Simulation summary

Q: What does PBE0-D3(BJ)/SMD//B3LYP-D4 give for the aqueous cleavage of the Ge-Si bond of GeH2-Si on an edge of a ten-atom cage cut from silicon and capped with H, as on a (100) face, with Si elsewhere (a cluster model of SiGe) by water (direct mechanism in pure water, no adduct, 3 extra explicit H2O) (remark: this method missed its lab check; no saddle was found, so a constrained structure stands in for it)?
A: The relative Gibbs free energy of TS1 (Ge-O bond making, Ge-Si bond breaking, 25 °C, separated reactants = 0) is 177.4 kJ mol⁻¹.